Computed values

Mo(110) with a single adatom, reaction Mo(acac)2* + Hacac(g) → Mo(acac)3* + 0.5 H2(g) at the added Mo atom (originally bonded to 4 Mo), surface unit cell of 1.75 nm²
functional: rev-vdW-DF2//r2SCAN+rVV10
remark: not checked against measurements; a state may be metastable
reaction energy for uptake of the ligand: -1.89 eV

Br + Pb system (two neutral atoms in free space), lowest-lying state found, rV(r)/(Z_1Z_2) in atomic units
functional: scalar-relativistic r2SCAN
remark: not checked against measurements; lacks spin-orbit coupling, which matters here
V(r)/[Z₁Z₂e²/(4πε₀r)] at a separation of 1.8 Å: 0.000292
V(r)/[Z₁Z₂e²/(4πε₀r)] at a separation of 2 Å: 2.93e-05
V(r)/[Z₁Z₂e²/(4πε₀r)] at a separation of 2.2 Å: -0.000115
V(r)/[Z₁Z₂e²/(4πε₀r)] at a separation of 2.4 Å: -0.000189

a shorted capacitor of tetragonal (P4mm) PbTiO3 (001) between SrO-ended SrVO3(001) electrodes, 17 cation planes thick, ending in TiO2, cubic perovskite SrVO3 strained to fit the film, abrupt single-domain model
functional: RPBE on r2SCAN+rVV10 geometries
remark: the same calculation in HSE06 missed its lab check; sensitive to spin; carriers spilled into the film in r2SCAN+rVV10, so barriers and fields reflect a pinned band edge, not the interface
n-type SBH (polarization away from the interface): 0.72 eV
electron barrier Φ_e at the interface with positive bound polarization charge: -0.49 eV
p-type SBH (polarization away from the interface): 0.98 eV
p-type SBH (polarization into the interface): 2.19 eV

gallium zinc oxide (amorphous, 5 Ga per 1 Zn), Ga atom (with a share of the trapped electrons; neighbours O at 1.85 and 1.92 Å; H at 1.63 Å; nearest metal Ga at 2.48 Å; 1.35 Å from the defect) at an O vacancy holding one H (charge -1; as H on metal; the missing O was bonded to 3 Ga; nearest metals Ga at 1.3 Å, Ga at 2.0 Å, Ga at 2.4 Å, Ga at 3.0 Å and Ga at 3.5 Å)
functional: HSE06 ΔSCF on r2SCAN geometries
remark: not checked against measurements; a learned potential made the glass; metals trap two of the electrons, and in HSE06 such forms are almost never as stable as charge +1; without the cell's charged background, about 0.2 eV higher per unit of positive charge
Ga 2p binding energy relative to the average for gallium in the defect-free film: -0.74 eV

Tc + Sn system (two neutral atoms in free space), lowest-energy state found, with respect to the isolated atoms
functional: scalar-relativistic PBE0
remark: not checked against measurements
V(r = 2.4 Å): -2.592 eV

dissociation of gas-phase GaF2Br⁺ into GaFBr⁺ and F
functional: ωB97M-V//ωB97X-D3(BJ)
remark: not checked against measurements
dissociation energy (T = 0 K): 2.20 eV

clean tungsten (110) surface, reaction Hf(NMe2)4 → Hf(NMe2)3* + NMe2* (Hf(NMe2)4 = tetrakis(dimethylamido)hafnium) at a full inhibitor layer of butyl(dimethylamino)dimethylsilane (bound by SiMe2(nBu)(NMe2) → SiC8H20N* + ½ H2; 2.0 per nm²), 10 Pa gas pressure, 1.48 nm² cell
functional: transition-state theory on r2SCAN+rVV10
remark: not checked against measurements; with estimated vibrations
lg(A/s⁻¹) for the forward reaction of the adsorbed reactant, T = 250 °C: 8.2
log10(k/s⁻¹) from the adsorbed state at 250 °C: -15.4

the intermediate in the aqueous oxidation of the Si-H bond of Si(OSiH3)(SiH3)2-H (a cluster model of silicon's native oxide) by H2O2, 3 further explicit waters, etchant at 1 mol/L, multistep oxidation; at this point: adduct
functional: ωB97M-V/SMD//B3LYP-D4
Si-H WBO (bond to leaving group): 0.89
IAO charge on the central Si atom: 0.69 e
IAO partial charge of the leaving hydrogen atom: -0.18 e

Cu(110) slab, initially bare, with H surface coverage of 11.2 atoms per square nanometre, surface unit cell of 0.72 nm²
functional: rev-vdW-DF2//r2SCAN+rVV10
remark: r2SCAN+rVV10 missed its lab check on level shifts
WF: 5.34 eV
work function change upon surface modification: 0.61 eV

methylated amorphous SiO2 with 2.8 × 10¹⁴ Si-CH3/cm² and 1.4 × 10¹⁴ OH/cm² (SiOCH model), bis(2,4-dimethylpentadienyl)ruthenium adsorbed on a full inhibitor layer of (dimethylamino)trimethylsilane (bound by SiMe3(NMe2) + H* → SiC3H9* + C2H7N; 0.7 per nm²), 1.45 nm² surface unit cell
functional: ωB97M-V//r2SCAN+rVV10
remark: not checked against measurements; one patch of a glass that a learned potential made; the slab may have a lower form
adsorption energy for molecular (undissociated) adsorption, negative if favourable: -0.75 eV

periclase (MgO), vacant Mg site neighboring a N-for-O substitution, charge -2, spin 1/2, about C4v symmetry, nucleus: O with 6 Mg at 2.07 to 2.13 Å, 3.01 Å from the atom with the most spin, mean of 4 alike
functional: HSE06
¹⁷O hyperfine coupling (A_xx + A_yy + A_zz)/3: 1.82 MHz
A_dip(¹⁷O) (A∥ = A_iso + 2A_dip): -0.16 MHz
eQV_zz/h at the ¹⁷O nucleus: 0.34 MHz
quadrupolar asymmetry parameter η_Q: 0.05
site spin magnetisation (Voronoi-cell integration): -0.001 electrons
atomic p spin population ρ_p (PAW sphere): -0.001 electrons

aqueous-phase Si–N bond rupture by the F⁻ ion at a corner Si(OH)-NH linkage (silicon nitride modelled as a Si4(NH)6 cage with H on its other corners), associative attack at 1 molar etchant, with 3 more water molecules included explicitly
functional: LC-ωPBE-D3(BJ)/SMD//B3LYP-D4
remark: this method missed its lab check; ωB97M-V's Si-N barriers are far below those from measured etch rates
Δ‡G at 25 °C (greatest increase from the reactants or any preceding local minimum): 52.7 kJ mol⁻¹
log10 of the Eyring rate constant per bond (s⁻¹) at 25 °C and 1 M etchant: 3.6

oxygen vacancy (V_O) in a-Ga2O3
functional: DD-PBE0
remark: a learned potential made the glass; not checked against measurements
standard deviation of the (+2/0) charge transition level over sites: 0.39 eV
standard deviation of the (+2/0) charge transition level over sites, after any downhill hop in each charge state: 0.32 eV
site-to-site standard deviation of the ε(+2/0) charge-transition level, both charge states at the same site: 0.36 eV

the gas-phase ion-pair formation e⁻ + BeCl → Be⁺ + Cl⁻ + e⁻
functional: ωB97M-V//ωB97X-D3(BJ)
remark: not checked against measurements
reaction threshold energy from thermochemistry at 0 K: 9.30 eV

Ir in #225, tensile axis [100], superimposed isotropic tension held at 2 GPa, remaining stresses relaxed, with the hydrostatically expanded crystal as the stress and strain reference
functional: r2SCAN
remark: past the first instability in r2SCAN
lowest normal-mode frequency of a small supercell at tensile strain ε = 12.5% (centre-of-mass translations omitted, negative for an unstable mode): -1.92 THz
lowest normal-mode frequency of a small supercell at tensile strain ε = 15% (centre-of-mass translations omitted, negative for an unstable mode): -2.82 THz
lowest normal-mode frequency of a small supercell at tensile strain ε = 17.5% (centre-of-mass translations omitted, negative for an unstable mode): -3.35 THz

rhombohedral BaTiO3 in #160, Sr-for-Ti substitution, dopant-favourable growth limit, (Δμ_Sr, Δμ_Ti) = (-5.06, -8.9) eV with respect to the elements
functional: r2SCAN with HSE06 band edges + a polaron self-interaction correction
remark: not checked against measurements
energy of formation for net charge -1 with the electron chemical potential at the VBM: 4.50 eV

amorphous InGaZnO4 of low density (5.24 g/cm³), In atom (bonded to 5 O; 3.88 Å from the defect) at interstitial H (charge +1; as a hydroxyl; nearest metals Zn at 2.4 Å, Zn at 2.5 Å, In at 2.7 Å, Ga at 3.5 Å and In at 3.6 Å)
functional: HSE06 on r2SCAN geometries
remark: such values missed their lab check, which had only other elements; a learned potential made the glass
QCC C_Q for In-115: 137 MHz

gaseous Rh(NH2)2, name: diamidorhodium
functional: binary-encounter-Bethe (BEB) theory on Hartree-Fock orbitals with an ωB97M-V threshold
remark: not checked against measurements; its ionization threshold is unsure; Hartree-Fock's electronic state may differ from DFT's
total electron-impact ionization cross section at 8 eV: 0.00223 Å²
total electron-impact ionization cross section at 10 eV: 0.202 Å²
total electron-impact ionization cross section at 12 eV: 0.679 Å²
total electron-impact ionization cross section at 15 eV: 1.96 Å²
total electron-impact ionization cross section at 20 eV: 4.15 Å²
total electron-impact ionization cross section at 30 eV: 7.26 Å²

NbRh in #51, (001) single crystal, transport along [010], fully diffuse surface scattering (p = 0)
functional: PBEsol + a Boltzmann size-effect model
remark: not checked against measurements; its bulk resistivity comes from a calculation that missed its lab check; the lattice has imaginary phonons at 295 K in one or more functionals
electrical resistivity as a 5 nm thin film at 295 K: 37.0 micro-ohm cm
electrical resistivity as a 10 nm thin film at 295 K: 34.3 micro-ohm cm
electrical resistivity as a 20 nm thin film at 295 K: 32.7 micro-ohm cm

gaseous tris(acetylacetonato)indium (In(acac)3), In atom (bonded to 6 O), isolated molecule
functional: PBEsol ΔSCF on r2SCAN+rVV10 geometries
remark: its lab check passed, but lacked some of these elements
XPS chemical shift of In 3d5/2 referenced to In bound to 3 C in gaseous In(CH3)3: -0.79 eV

amorphous Si3N4 with 4.3 NH2 and 4.3 NH per nm², reaction C2F3O2* + H2O → CF3COOH + OH* at a full inhibitor layer of CF3COOH (bound by CF3COOH + NH2* → C2O2F3* + NH3; 3.4 per nm²), 1.16 nm² cell, gas at 10 Pa
functional: transition-state theory on HSE06-D3(BJ)//r2SCAN+rVV10
remark: r2SCAN+rVV10 missed its lab check on layers' densities and losses; a higher saddle may lie on the way; its edge-sharing tetrahedra may be unusually reactive; one patch of a glass that a learned potential made; the loss may only thin the layer; the slab has a lower form
log10 of the site-normalized net reaction rate in s⁻¹ at 150 °C, with competing channels neglected: -3.6
log10 of the site-normalized net reaction rate in s⁻¹ at 250 °C, with competing channels neglected: -2.9
log10 of the site-normalized net reaction rate in s⁻¹ at 350 °C, with competing channels neglected: -2.4
log10 of the site-normalized net reaction rate in s⁻¹ at 450 °C, with competing channels neglected: -2.0

silicon dangling bond back-bonded to three oxygen atoms near the interface of SiO2 with Si0.75Ge0.25(001) coherently strained to Si, 3.6 Å into the amorphous SiO2 from interface 2, total charge 0, reaction: Si• + H2 → Si-H + H
functional: r2SCAN
remark: one path at one site in one model; the products have a lower arrangement; the same calculation in HSE06 missed its lab check
final-state energy on the reaction path, measured from the unreacted neutral dangling bond and isolated H2: 0.37 eV

bond scission in a free WO2(NH2) molecule to form WO2 and NH2
functional: B2GP-PLYP-D3(BJ)//ωB97X-D3(BJ)
remark: not checked against measurements
bond dissociation energy at 0 K: 4.66 eV

diamond cubic Si in #227, Re interstitial, charge 0, spin 1/2, about D2 symmetry, nucleus: Si with 4 Si at 2.35 to 2.39 Å and 1 Re at 2.72 Å, 2.72 Å from the atom with the most spin, mean of 2 alike, the higher in isotropic coupling's size of 2 such
functional: HSE06
remark: sensitive to the k-mesh; rough, as it's sensitive to the k-mesh; the isotropic part lacks core polarization
weakest principal silicon-29 hyperfine coupling: 19.8 MHz
median-magnitude eigenvalue of A(²⁹Si): 22.3 MHz
largest-magnitude principal component of A(²⁹Si): 23.0 MHz

amorphous HfO2 with 6.7×10¹⁴ OH/cm², tetrakis(ethylmethylamido)hafnium adsorbed on a full inhibitor layer of trimethoxy(propyl)silane (bound by Si(nPr)(OMe)3 + H* → SiC5H13O2* + CH4O; 2.5 per nm²), 1.19 nm² surface unit cell
functional: r2SCAN+rVV10
remark: not checked against measurements; one patch of a glass that a learned potential made
adsorption energy for molecular (undissociated) adsorption, negative if favourable: -0.75 eV

the 180° domain wall on (100) in polar orthorhombic (Pca21) Hf0.5Zr0.5O2, with the tetragonal pattern reversed and the polar layers in register, cations ordered in planes that alternate along c
functional: r2SCAN+rVV10
remark: not checked against measurements
DW energy: 249.7 mJ/m²
coherent wall-motion barrier per step with O passing through the cation plane: 35.6 mJ/m²
field that removes the barrier for the whole wall to move at 0 K (with oxygen crossing the cation plane): 2.4 MV/cm
polarisation change across the domain wall, with oxygen crossing the cation plane: 134.4 μC cm⁻²
excess thickness due to the domain wall: -6 pm

beta-Ga2O3 (C2/m) containing 1.6×10²¹ silicon atoms per cubic centimeter in place of 4.17% of its gallium atoms, neutral dopants periodically arranged on C_s sites with 4-fold oxygen coordination, undoped lattice constants from r2SCAN, SOC omitted
functional: TASK on r2SCAN geometries
remark: not checked against measurements
root-mean-square matrix element for electron scattering by dopants, multiplied by the cell volume, at wavevector transfer 0.67 Å⁻¹ and 1.21 eV from the band edge: 38 eV Å³

*MoOI → *MoI + *O on Mo3Si(110) (Si-terminated)
functional: r2SCAN+rVV10//rev-vdW-DF2
remark: the same calculation in rev-vdW-DF2 missed its lab check
activation barrier relative to the adsorbed reactant: 1.09 eV

RhCl(PF3)2 adsorbed on the Rh(111) surface precovered with 6.4 × 10^14 CH3/cm², 1.57 nm² surface supercell
functional: optB88-vdW//rev-vdW-DF2
remark: the same calculation in rev-vdW-DF2 missed its lab check on clean surfaces
ΔE_ads (negative for stable adsorption): -3.12 eV

180° DW on (11-20) in wurtzite-type Al0.917Mg0.042Hf0.042N, {11-20} inversion domain boundary, 240 sites, one random draw of the alloy disorder
functional: r2SCAN+rVV10
remark: not checked against measurements
DW energy: 274 mJ/m²
average domain wall migration barrier per unit area for a one-step advance of a flat wall: 289 mJ/m²

magnesium- and silicon-codoped wurtzite GaN, with 8.33% and 8.33% of cation sites occupied, respectively, zero pressure, one Ga40Mg4Si4N48 SQS, single-domain state
functional: LDA
remark: not checked against measurements
piezoelectric stress constant e33: 0.85 C m⁻²
piezoelectric stress constant e31: -0.48 C m⁻²
piezoelectric stress constant e15: -0.33 C m⁻²
thin-film piezoelectric stress constant e31,f (clamped): -0.70 C m⁻²

amorphous In-Zn oxide (In:Zn = 1:1), In atom (bonded to 6 O; 3.78 Å from the defect) at interstitial H (charge -1; as H on metal; nearest metals In at 2.0 Å, In at 2.0 Å, Zn at 2.8 Å, In at 2.9 Å and In at 3.8 Å)
functional: HSE06 on r2SCAN geometries
remark: such values missed their lab check, which had only other elements; a learned potential made the glass; usually not the lowest form at this charge; the sign means little, as η is near 1
QCC C_Q for In-115: 261 MHz